r2SCAN+U run on KTiF3 (space group C2/m) finished: spin polarisation of a current along its best direction = 0.0 %, largest altermagnetic splitting = 0.00 eV, mean altermagnetic splitting = 0.000 eV, lead of the best altermagnetic order over the best other = -3.3 meV per magnetic atom
r2SCAN meta-GGA run on Ag2BaSnTe4 (space group I222) finished: formation energy = -0.66 eV/atom
r2SCAN+rVV10 run on TlCuTe4 (space group P212121) finished: density = 6.99 g/cm³, energy above competing phases = 21 meV/atom, cohesive energy = 2.83 eV/atom
DFT (PBEsol) run on MnHPO4·H2O (space group Ama2) finished: computed least direct gap = 2.50 eV
r2SCAN meta-GGA run on Zr4CoP (space group I422) finished: net magnetic moment = 0.00 μB/atom
r2SCAN+rVV10 run on ZrReTe (space group P4/nmm) finished: density = 10.28 g/cm³, energy above competing phases = 421 meV/atom, cohesive energy = 5.82 eV/atom, states at Fermi level = 0.46 per eV per atom
r2SCAN+rVV10 run on Ag2PS3 (space group P312) finished: density = 4.41 g/cm³, cohesive energy = 3.38 eV/atom
r2SCAN meta-GGA run on TlSrF5 (space group P4/mmm) finished: volume = 12.9 Å³/atom